{"formula": "MnGeO3", "sg": "Pnma", "xc": "r2SCAN, by a search for non-collinear orders", "total magnetic moment allowing for noncollinear order [μB per formula unit]": 0.00}
{"formula": "Fe2O3", "sg": "Ia-3", "xc": "r2SCAN+U, by a search for non-collinear orders", "total magnetic moment allowing for noncollinear order [μB per formula unit]": 0.00}
{"formula": "MnScGe", "sg": "P6̄2m, No. 189", "xc": "r2SCAN, by a search for non-collinear orders", "total magnetic moment allowing for noncollinear order [μB per formula unit]": 0.00}